Relaxed structures from a DFT study of Cu on Ga's site at the Ga core of the 30° Shockley partial in GaSb (F-43m)

They can include metastable forms and reference structures, such as a clean host or a free molecule. Learned potentials proposed many of the starting structures, and made any amorphous part.

The defect in the dipole's cell (CuGa287Sb288, charge -1, net moment 1 μB), relaxed in r2SCAN:
576
Lattice="23.1983 -21.2788 1.0439 21.9976 21.2788 -0.9209 0 0 17.3492" pbc="T T T"
Sb 13.517 10.199 -0.404
Ga 16.04 11.085 -0.269
Ga 31.078 11.059 -0.308
Sb 16.061 13.758 -0.258
Sb 18.607 6.641 -0.203
Sb 26.133 6.618 -0.163
Ga 21.12 7.512 -0.165
Ga 28.629 7.498 -0.218
Sb 21.089 10.167 -0.181
Sb 28.595 10.15 -0.224
Ga 23.596 11.045 -0.171
Ga 18.591 14.606 -0.152
Ga 26.095 14.586 -0.162
Ga 18.675 3.986 -0.129
Ga 26.207 3.965 -0.105
Sb 23.595 13.701 -0.134
Sb 26.122 17.242 -0.082
Sb 18.667 17.262 -0.056
Ga 21.184 18.154 -0.023
Ga 23.833 0.427 0.05
Ga 16.464 0.452 0.058
Sb 14.021 -0.481 0.151
Ga 14.038 -3.145 0.307
Ga 29.068 -3.104 0.254
Sb 34.244 -3.86 0.4
Ga 11.611 -6.83 0.506
Ga 34.224 -6.542 0.508
Sb 11.63 -4.216 0.512
Sb 9.081 -7.587 0.644
Ga 6.609 -3.132 0.777
Ga 36.813 -3.035 0.88
Sb 6.652 -0.453 0.938
Ga 4.215 0.48 1.052
Sb 44.599 -0.458 1.188
Ga 42.12 0.446 1.248
Sb 4.568 3.122 1.31
Sb 36.952 -0.39 1.417
Ga 7.122 3.992 1.377
Sb 7.182 6.653 1.477
Ga 37.318 4.052 1.64
Sb 37.355 6.691 1.672
Ga 9.719 7.509 1.688
Ga 12.261 11.112 1.742
Sb 12.362 3.048 1.83
Sb 34.834 3.212 1.838
Ga 32.363 7.559 1.808
Sb 32.343 10.199 1.834
Ga 14.868 3.983 1.945
Sb 14.812 6.643 1.855
Sb 29.889 6.629 1.942
Ga 17.33 7.528 1.946
Sb 17.309 10.19 1.916
Sb 10.371 -0.674 2.009
Ga 29.953 3.972 2.008
Sb 22.378 6.622 2.012
Ga 24.88 7.5 2.006
Sb 24.846 10.154 1.994
Ga 27.345 11.033 1.954
Ga 19.828 11.057 1.983
Sb 19.841 13.714 2.02
Sb 27.335 13.685 1.987
Ga 22.352 14.596 2.045
Sb 32.528 -0.44 2.133
Sb 19.945 3.091 2.064
Sb 27.467 3.082 2.068
Ga 22.448 3.969 2.076
Sb 22.406 17.253 2.139
Ga 24.911 18.15 2.117
Sb 25.134 -0.458 2.21
Ga 20.099 0.441 2.241
Ga 27.628 0.427 2.167
Sb 17.611 -0.449 2.288
Ga 12.738 0.44 2.263
Sb 20.266 -18.167 2.395
Ga 22.767 -17.268 2.356
Sb 22.835 -14.612 2.435
Ga 25.345 -13.725 2.443
Ga 22.831 -6.643 2.439
Sb 22.769 -3.989 2.37
Ga 17.754 -3.104 2.396
Ga 25.273 -3.111 2.372
Ga 17.849 -13.713 2.504
Sb 17.854 -11.062 2.527
Sb 25.371 -11.067 2.473
Ga 20.351 -10.179 2.477
Ga 27.887 -10.185 2.515
Sb 20.329 -7.525 2.458
Sb 27.882 -7.526 2.487
Ga 15.315 -6.664 2.54
Sb 15.273 -4.009 2.485
Sb 30.362 -3.978 2.466
Ga 32.882 -3.062 2.507
Ga 30.401 -6.637 2.563
Ga 10.34 -3.265 2.619
Sb 32.945 -11.09 2.677
Ga 12.851 -10.226 2.669
Sb 12.836 -7.582 2.699
Sb 35.48 -7.489 2.72
Ga 34.825 0.692 2.664
Ga 7.829 -6.717 2.831
Sb 7.845 -4.073 2.89
Ga 38.016 -6.64 2.96
Ga 8.113 0.453 2.997
Sb 38.068 -3.98 3.06
Ga 40.617 -3.129 3.167
Sb 3.052 -0.46 3.225
Ga 0.577 0.453 3.292
Sb 40.893 -0.473 3.408
Ga 38.422 0.386 3.521
Sb 8.433 3.069 3.531
Sb 38.541 3.08 3.751
Ga 10.999 3.889 3.922
Sb 10.996 6.579 3.89
Ga 36.112 7.553 3.86
Sb 13.518 10.186 3.941
Ga 33.63 4.162 3.997
Sb 33.591 6.771 3.989
Ga 13.517 7.509 3.999
Ga 31.096 11.05 4.028
Sb 18.6 6.632 4.132
Ga 28.639 7.511 4.117
Sb 28.601 10.163 4.113
Ga 16.042 11.066 4.078
Sb 16.061 13.731 4.103
Sb 16.152 3.093 4.159
Sb 31.212 3.083 4.163
Ga 18.668 3.976 4.21
Ga 26.209 3.965 4.231
Sb 26.144 6.62 4.172
Ga 21.113 7.508 4.171
Sb 21.089 10.164 4.153
Ga 23.597 11.047 4.164
Sb 23.607 13.705 4.2
Ga 18.586 14.597 4.194
Ga 26.111 14.592 4.173
Ga 31.286 0.399 4.314
Sb 23.716 3.084 4.256
Sb 18.64 17.254 4.299
Sb 26.162 17.252 4.252
Ga 21.159 18.148 4.322
Sb 21.396 -0.451 4.396
Sb 28.812 -0.46 4.391
Ga 16.294 0.448 4.427
Ga 23.884 0.433 4.372
Sb 23.999 -18.162 4.519
Ga 26.52 -17.262 4.531
Ga 21.508 -3.104 4.528
Sb 13.793 -0.476 4.545
Ga 19.022 -17.276 4.582
Sb 26.596 -14.605 4.616
Ga 21.583 -13.727 4.613
Sb 21.6 -11.069 4.642
Ga 24.106 -10.185 4.638
Sb 24.09 -7.529 4.617
Ga 26.602 -6.652 4.641
Ga 19.076 -6.647 4.628
Sb 19.017 -3.993 4.562
Sb 26.548 -3.997 4.562
Ga 14.011 -3.126 4.648
Ga 29.06 -3.106 4.601
Sb 19.085 -14.618 4.654
Ga 29.12 -13.722 4.68
Sb 29.159 -11.059 4.699
Ga 16.605 -10.186 4.708
Sb 16.583 -7.536 4.694
Sb 14.12 -11.091 4.805
Ga 31.686 -10.173 4.819
Sb 31.703 -7.498 4.76
Sb 34.249 -3.878 4.762
Ga 11.549 -6.656 4.854
Ga 34.228 -6.563 4.858
Sb 11.525 -3.984 4.866
Sb 9.074 -7.579 4.983
Ga 6.672 -3.145 5.107
Ga 36.822 -3.086 5.243
Sb 6.918 -0.478 5.215
Ga 34.901 0.69 5.179
Ga 4.416 0.451 5.343
Sb 44.51 -0.462 5.56
Ga 42.029 0.44 5.646
Sb 4.595 3.11 5.637
Sb 37.184 -0.469 5.711
Ga 7.137 3.982 5.695
Sb 7.192 6.646 5.803
Ga 37.345 4.048 5.937
Sb 37.365 6.687 6.005
Ga 9.724 7.505 6.019
Sb 34.875 3.188 6.087
Ga 12.259 11.107 6.083
Sb 12.322 3.028 6.188
Sb 14.8 6.623 6.201
Ga 32.358 7.566 6.194
Sb 32.341 10.203 6.194
Ga 14.848 3.957 6.292
Ga 29.945 3.974 6.311
Sb 22.378 6.624 6.348
Sb 29.883 6.631 6.282
Ga 17.323 7.507 6.285
Ga 24.881 7.5 6.339
Sb 17.312 10.165 6.255
Sb 24.843 10.153 6.33
Ga 19.829 11.045 6.319
Ga 27.342 11.029 6.293
Sb 27.328 13.68 6.332
Sb 32.749 -0.388 6.419
Sb 19.949 3.094 6.399
Sb 27.46 3.082 6.408
Ga 22.451 3.97 6.413
Sb 19.85 13.702 6.353
Ga 22.358 14.592 6.376
Ga 24.92 18.154 6.438
Ga 20.125 0.443 6.536
Sb 22.415 17.25 6.464
Sb 17.645 -0.454 6.559
Sb 25.1 -0.461 6.576
Ga 27.582 0.427 6.553
Sb 20.246 -18.171 6.738
Ga 22.753 -17.27 6.7
Sb 22.765 -3.991 6.71
Ga 17.756 -3.108 6.72
Ga 25.267 -3.113 6.709
Sb 22.827 -14.613 6.776
Ga 17.855 -13.712 6.837
Ga 25.337 -13.719 6.784
Sb 25.37 -11.061 6.81
Ga 20.351 -10.179 6.817
Sb 20.326 -7.526 6.801
Sb 27.89 -7.517 6.824
Ga 22.827 -6.645 6.78
Sb 15.276 -4.013 6.804
Sb 30.381 -3.958 6.803
Ga 12.569 0.423 6.765
Sb 17.855 -11.062 6.868
Ga 27.888 -10.178 6.857
Ga 15.321 -6.668 6.865
Ga 30.412 -6.623 6.903
Ga 32.905 -3.026 6.86
Sb 32.945 -11.095 7.016
Ga 12.851 -10.232 6.973
Sb 12.84 -7.589 6.965
Sb 35.473 -7.496 7.074
Ga 10.308 -3.26 7.144
Ga 7.821 -6.729 7.176
Ga 38.008 -6.651 7.317
Sb 7.82 -4.088 7.265
Sb 38.04 -3.993 7.444
Ga 40.584 -3.13 7.525
Sb 3.105 -0.454 7.486
Ga 7.939 0.479 7.503
Ga 0.625 0.451 7.573
Sb 10.291 -0.668 7.755
Sb 40.765 -0.463 7.808
Sb 8.394 3.091 7.888
Ga 38.273 0.458 7.981
Sb 38.507 3.123 8.105
Sb 10.985 6.585 8.232
Ga 36.113 7.549 8.198
Ga 10.977 3.9 8.272
Ga 33.648 3.991 8.315
Sb 33.628 6.651 8.316
Ga 13.51 7.511 8.338
Sb 13.517 10.186 8.281
Ga 16.047 11.053 8.411
Ga 31.077 11.059 8.369
Sb 16.076 13.708 8.434
Sb 16.171 3.09 8.495
Sb 31.179 3.107 8.491
Ga 18.674 3.987 8.547
Sb 18.606 6.641 8.473
Sb 26.132 6.619 8.512
Ga 21.118 7.513 8.51
Ga 28.628 7.498 8.457
Sb 21.087 10.167 8.495
Sb 28.594 10.151 8.451
Ga 23.594 11.045 8.503
Sb 23.594 13.701 8.542
Ga 18.595 14.594 8.52
Ga 26.093 14.586 8.513
Ga 31.423 0.462 8.578
Sb 23.711 3.081 8.595
Ga 26.206 3.965 8.57
Sb 18.656 17.248 8.627
Sb 26.122 17.242 8.593
Ga 21.175 18.145 8.65
Sb 21.34 -0.452 8.745
Sb 28.92 -0.453 8.691
Ga 23.831 0.427 8.724
Ga 16.463 0.452 8.733
Sb 24.007 -18.166 8.848
Sb 14.02 -0.481 8.826
Ga 19.013 -17.282 8.931
Ga 26.528 -17.266 8.856
Sb 26.599 -14.609 8.944
Sb 19.002 -3.99 8.901
Sb 26.55 -3.989 8.894
Ga 21.496 -3.105 8.865
Ga 29.063 -3.104 8.933
Sb 19.077 -14.621 8.995
Ga 21.577 -13.73 8.954
Ga 29.125 -13.734 9.01
Sb 21.601 -11.072 8.98
Sb 29.158 -11.068 9.035
Ga 16.593 -10.192 9.046
Ga 24.107 -10.185 8.977
Sb 16.566 -7.538 9.035
Sb 24.094 -7.528 8.953
Ga 19.061 -6.646 8.968
Ga 26.605 -6.646 8.976
Ga 14.038 -3.145 8.982
Sb 14.098 -11.077 9.143
Sb 31.696 -7.501 9.102
Sb 34.226 -3.874 9.123
Ga 31.682 -10.176 9.157
Ga 11.611 -6.83 9.181
Ga 34.218 -6.557 9.209
Sb 11.63 -4.216 9.188
Sb 9.08 -7.587 9.321
Ga 6.609 -3.132 9.451
Sb 6.651 -0.454 9.613
Ga 36.797 -3.096 9.654
Ga 4.213 0.478 9.726
Sb 44.589 -0.465 9.865
Ga 42.105 0.429 9.944
Sb 4.566 3.12 9.984
Sb 36.959 -0.44 10.128
Ga 7.121 3.991 10.051
Sb 7.18 6.652 10.153
Ga 37.317 4.022 10.323
Sb 37.357 6.669 10.35
Ga 9.717 7.508 10.363
Ga 12.256 11.119 10.419
Sb 12.361 3.048 10.506
Sb 34.835 3.179 10.513
Sb 14.812 6.642 10.534
Ga 32.366 7.551 10.484
Sb 32.344 10.193 10.509
Ga 14.868 3.982 10.622
Sb 29.889 6.628 10.616
Ga 17.331 7.525 10.627
Sb 17.311 10.184 10.603
Ga 27.343 11.034 10.628
Sb 10.37 -0.674 10.683
Sb 19.944 3.092 10.74
Sb 27.466 3.081 10.741
Ga 29.953 3.971 10.684
Sb 22.376 6.623 10.688
Ga 24.879 7.501 10.681
Sb 24.844 10.155 10.669
Ga 19.827 11.059 10.66
Sb 19.838 13.715 10.701
Sb 27.333 13.686 10.662
Ga 22.348 14.595 10.721
Sb 32.535 -0.467 10.82
Ga 27.627 0.425 10.842
Ga 22.448 3.97 10.751
Sb 22.402 17.252 10.812
Ga 24.907 18.149 10.79
Sb 25.133 -0.459 10.883
Ga 12.737 0.44 10.938
Ga 20.099 0.442 10.916
Ga 22.758 -17.275 11.033
Sb 22.768 -3.991 11.042
Ga 25.271 -3.112 11.044
Sb 17.611 -0.449 10.963
Sb 20.256 -18.18 11.073
Sb 22.829 -14.618 11.11
Ga 25.34 -13.73 11.118
Sb 25.366 -11.072 11.147
Sb 20.328 -7.529 11.132
Ga 22.829 -6.645 11.113
Sb 30.346 -3.982 11.136
Ga 17.755 -3.104 11.071
Ga 17.846 -13.721 11.18
Sb 17.852 -11.068 11.202
Ga 20.349 -10.183 11.151
Ga 27.881 -10.189 11.191
Sb 27.873 -7.532 11.16
Ga 15.315 -6.665 11.215
Ga 30.388 -6.639 11.242
Sb 15.273 -4.009 11.16
Ga 12.85 -10.227 11.342
Ga 10.338 -3.264 11.293
Ga 32.868 -3.096 11.256
Sb 32.944 -11.092 11.355
Sb 12.836 -7.584 11.373
Sb 35.485 -7.486 11.412
Ga 34.834 0.662 11.378
Ga 7.827 -6.717 11.506
Ga 38.025 -6.613 11.613
Sb 7.843 -4.073 11.566
Ga 8.113 0.454 11.672
Ga 40.55 -3.173 11.837
Sb 38.001 -3.987 11.863
Sb 3.05 -0.461 11.899
Ga 0.573 0.448 11.968
Sb 40.883 -0.508 12.095
Sb 8.434 3.07 12.205
Ga 38.408 0.327 12.263
Sb 38.534 3.045 12.442
Ga 36.113 7.548 12.531
Ga 11 3.891 12.597
Sb 10.997 6.582 12.565
Sb 13.518 10.194 12.616
Ga 33.635 4.141 12.671
Sb 33.595 6.755 12.663
Ga 13.517 7.515 12.675
Ga 31.096 11.049 12.701
Sb 16.152 3.093 12.834
Sb 31.209 3.08 12.836
Sb 18.6 6.634 12.813
Sb 26.144 6.62 12.846
Ga 21.113 7.511 12.849
Ga 28.639 7.511 12.79
Sb 21.088 10.167 12.831
Sb 28.6 10.163 12.787
Ga 23.595 11.049 12.841
Ga 16.039 11.084 12.757
Sb 16.05 13.75 12.775
Ga 26.108 14.592 12.849
Sb 23.717 3.083 12.93
Ga 18.668 3.977 12.888
Ga 26.21 3.964 12.905
Sb 23.604 13.707 12.877
Ga 18.575 14.609 12.872
Sb 26.159 17.252 12.926
Ga 23.883 0.432 13.046
Ga 31.283 0.398 12.984
Sb 18.631 17.266 12.971
Ga 21.149 18.145 12.994
Sb 21.395 -0.452 13.07
Sb 28.81 -0.465 13.064
Ga 16.295 0.447 13.102
Sb 23.997 -18.166 13.193
Ga 26.517 -17.264 13.205
Sb 19.018 -3.994 13.236
Sb 26.539 -4 13.236
Ga 21.51 -3.106 13.202
Sb 13.793 -0.475 13.221
Ga 19.008 -17.29 13.262
Sb 19.079 -14.628 13.33
Sb 26.594 -14.607 13.291
Ga 21.578 -13.733 13.289
Sb 21.596 -11.074 13.317
Ga 24.103 -10.188 13.312
Sb 24.086 -7.532 13.292
Ga 26.598 -6.655 13.315
Ga 19.076 -6.648 13.302
Ga 14.011 -3.126 13.323
Ga 29.05 -3.113 13.273
Ga 29.117 -13.723 13.354
Sb 29.156 -11.061 13.373
Ga 16.605 -10.188 13.381
Sb 16.583 -7.538 13.368
Sb 31.703 -7.495 13.429
Sb 34.344 -3.821 13.411
Sb 14.119 -11.095 13.477
Ga 31.68 -10.167 13.492
Ga 11.548 -6.655 13.527
Ga 34.205 -6.488 13.513
Sb 11.525 -3.984 13.54
Sb 9.074 -7.58 13.657
Ga 6.669 -3.144 13.782
Cu 36.788 -3.085 13.905
Sb 6.918 -0.477 13.889
Ga 34.931 0.659 13.905
Ga 4.417 0.452 14.016
Sb 44.512 -0.464 14.237
Ga 42.029 0.431 14.32
Sb 4.596 3.111 14.31
Sb 37.161 -0.586 14.438
Ga 7.138 3.985 14.369
Sb 7.195 6.65 14.476
Ga 37.341 4.051 14.609
Sb 37.364 6.691 14.679
Ga 9.727 7.515 14.692
Ga 12.261 11.139 14.749
Sb 34.876 3.178 14.771
Sb 12.323 3.029 14.862
Sb 14.8 6.626 14.875
Ga 32.359 7.563 14.863
Sb 17.308 10.179 14.933
Sb 32.342 10.202 14.865
Ga 14.848 3.959 14.967
Ga 29.945 3.975 14.983
Sb 22.38 6.623 15.022
Sb 29.883 6.632 14.954
Ga 17.321 7.516 14.964
Ga 24.882 7.5 15.013
Sb 24.844 10.153 15.005
Ga 27.342 11.029 14.968
Ga 19.827 11.052 14.996
Sb 19.844 13.709 15.029
Sb 27.328 13.68 15.006
Sb 32.737 -0.399 15.084
Sb 19.95 3.092 15.075
Sb 27.461 3.081 15.082
Ga 22.452 3.969 15.087
Ga 22.354 14.595 15.054
Sb 22.412 17.252 15.137
Ga 24.917 18.155 15.113
Sb 17.645 -0.455 15.233
Ga 20.126 0.442 15.211
Ga 27.581 0.425 15.223
Sb 25.099 -0.462 15.25
Sb 20.249 -18.177 15.411
Ga 22.753 -17.27 15.373
Sb 22.766 -3.992 15.386
Ga 17.757 -3.108 15.394
Ga 25.268 -3.114 15.386
Ga 12.569 0.424 15.44
Sb 22.827 -14.613 15.45
Ga 17.854 -13.712 15.511
Ga 25.336 -13.719 15.458
Sb 17.855 -11.061 15.542
Sb 25.369 -11.062 15.485
Ga 20.352 -10.179 15.492
Ga 27.887 -10.178 15.53
Sb 20.326 -7.526 15.476
Sb 27.888 -7.518 15.498
Ga 15.321 -6.668 15.539
Ga 22.828 -6.646 15.455
Sb 15.277 -4.014 15.479
Sb 30.374 -3.958 15.472
Ga 32.906 -3.052 15.458
Ga 12.851 -10.23 15.644
Sb 12.84 -7.589 15.638
Ga 30.409 -6.621 15.566
Sb 32.95 -11.083 15.685
Sb 35.476 -7.459 15.716
Ga 7.821 -6.728 15.85
Ga 10.308 -3.26 15.818
Sb 7.819 -4.087 15.939
Ga 37.996 -6.552 15.962
Sb 38.026 -3.867 16.002
Ga 40.571 -3.115 16.204
Sb 3.109 -0.453 16.16
Ga 0.632 0.453 16.243
Ga 7.939 0.48 16.178
Sb 10.292 -0.667 16.43
Sb 40.758 -0.444 16.486
Ga 38.257 0.5 16.589
Sb 8.395 3.093 16.562
Sb 38.515 3.151 16.78
Ga 10.978 3.904 16.946
Sb 10.987 6.591 16.905
Ga 36.11 7.558 16.867
Ga 33.645 4.003 16.983
Sb 33.626 6.661 16.99
Ga 13.511 7.519 17.01
Ga 31.414 0.465 17.227
Sb 16.172 3.09 17.169
Sb 31.179 3.111 17.164
Sb 23.712 3.08 17.27
Sb 21.341 -0.453 17.421
Sb 28.916 -0.452 17.364
Sb 24.012 -18.163 17.52
Ga 26.531 -17.263 17.53
Ga 21.497 -3.105 17.541
Ga 19.022 -17.271 17.6
Sb 26.603 -14.606 17.618
Ga 21.581 -13.725 17.628
Sb 24.097 -7.525 17.629
Ga 19.062 -6.645 17.643
Sb 19.003 -3.99 17.577
Sb 26.553 -3.988 17.574
Sb 19.081 -14.613 17.669
Ga 29.129 -13.731 17.684
Sb 21.604 -11.067 17.655
Sb 29.162 -11.064 17.708
Ga 16.594 -10.189 17.72
Ga 24.109 -10.182 17.652
Sb 16.567 -7.536 17.71
Ga 26.609 -6.645 17.651
Sb 14.097 -11.07 17.816
Ga 31.686 -10.169 17.826
Sb 31.701 -7.493 17.768
